Calculated properties

wurtzite AlN, substitutional Si on the Al site paired with substitutional Ti on the Al site (Si_Al–Ti_Al), charge 0, spin 1, about C1 symmetry, nucleus: Al with 4 N at 1.85 to 1.91 Å, 2.95 Å from the atom with the most spin; HSE06 (remark: the isotropic part lacks core polarization); principal ²⁷Al hyperfine coupling of smallest magnitude 7.24 MHz; principal ²⁷Al hyperfine coupling of second-largest magnitude 7.82 MHz; ²⁷Al principal hyperfine constant Aii (largest in magnitude) 8.75 MHz